DFT results

Task: estimate the r²SCAN result for BaIr₂Ga₅ [Immm].
Answer: first-neighbor distance r(Ir–Ga) 2.34 angstrom and first-neighbor distance r(Ba–Ga) 3.57 angstrom